{"formula": "H loss from cyclo[CH(O)CHCH2CHCHCH]* to the surface, giving cyclo[CCH(O)CHCH2CHCH]* + H*, on Ir(211)", "xc": "harmonic transition-state theory on RPBE//rev-vdW-DF2", "log10 of the forward rate constant in s⁻¹ (200 °C)": -1.4, "log10 of the forward rate constant in s⁻¹ (300 °C)": 1.1, "log10 of the forward rate constant in s⁻¹ (400 °C)": 2.9, "log10 of the backward rate constant in s⁻¹ (300 °C, per site at unit coverages)": 5.1}
{"formula": "NEt3 adsorbed on hydroxylated anatase TiO2(001), with 4.7 terminal OH per nm²", "case": "0.78 intact molecules per nm²", "xc": "r2SCAN+rVV10", "remark": "the real surface's reconstruction is left out; at best metastable, as a reacted form is lower in r2SCAN+rVV10", "deformation energy of the surface [eV]": 0.61, "deformation energy of the adsorbate [eV]": 0.17, "interaction energy of the deformed adsorbate and surface [eV]": -1.75, "nonlocal dispersion term of the adsorption energy [eV]": -0.57}
{"formula": "clean rutile SnO2(110)", "case": "surface Sn atom (bonded to 5 O, and to Cl of the adsorbate; 1.3 Å below the adsorbate-free surface's top heavy atom; one of 2 alike) beside the adsorbed product of the step MoO2Cl2 → MoO2Cl* + Cl*, 0.78 nm⁻² coverage", "xc": "r2SCAN ΔSCF on r2SCAN+rVV10 geometries", "remark": "its lab check passed, but had no case like this; the product may have lower forms", "core-level Sn 3d5/2 binding-energy shift (relative to the substrate's own line) [eV]": 0.21, "initial-state part of the Sn 3d5/2 shift (relative to the substrate's own line) [eV]": 0.13, "final-state (screening) part of the Sn 3d5/2 shift (relative to the substrate's own line) [eV]": 0.08}
{"formula": "gas-phase electron-impact dissociative ionization As(NH2)2 + e⁻ → NH2⁺ + As(NH2) + 2e⁻", "xc": "PBE0-D3(BJ)//ωB97X-D3(BJ)", "remark": "not checked against measurements; a ground state's spin is unsure", "thermochemical threshold energy at 0 K [eV]": 13.88}